Computed values

a mean-field microkinetic model on optB88-vdW//rev-vdW-DF2 (worse than guessing on published processes) gives thermal ALD of Mo on Mo(110) from MoO2(acac)2, then H2O (doses: 10 Pa for 2 s then 100 Pa for 10 s, with 5 s purges, acac: acetylacetonate) (remark: this model missed its lab check; the model has no sink for the precursor's carbon, so any that stays limits growth; saturation is unsure, as dense layers rebuild the surface; no growth of Mo, with solid C favoured; that may be false, as this functional puts deposition too far uphill; not yet steady) a net Mo loading per cycle at T = 200 °C of 0.00 atoms/nm².
a mean-field microkinetic model on RPBE//rev-vdW-DF2 (worse than guessing on published processes) gives thermal ALD of Mo3Si on Si-terminated Mo3Si(110) from MoO2Br2, then SiH3CH3 (doses: 10 Pa for 2 s then 100 Pa for 10 s, with 5 s purges) (remark: this model missed its lab check; some by-products' volatility is assumed; saturation is unsure, as dense layers rebuild the surface; no growth of Mo3Si, with solid SiO2 favoured; that may be false, as this functional puts deposition too far uphill) a net Mo loading per cycle at T = 400 °C of 0.023 atoms/nm² and a net Si loading per cycle at T = 400 °C of 0.045 atoms/nm².
a mean-field microkinetic model on RPBE//rev-vdW-DF2 (worse than guessing on published processes) gives thermal ALD of MoSi2 on Si-terminated tetragonal MoSi2(112) from MoOCl4, then SiHCl3, then H2 (doses: 10 Pa for 2 s then 100 Pa for 10 s then 100 Pa for 10 s, with 5 s purges) (remark: this model missed its lab check; some by-products' volatility is assumed; saturation is unsure, as dense layers rebuild the surface; etching, with solid SiO2 favoured; that may be false, as this functional puts deposition too far uphill; etching may be this functional's error) a net Mo loading per cycle at T = 200 °C of -0.74 atoms/nm² and a net Si loading per cycle at T = 200 °C of -1.5 atoms/nm².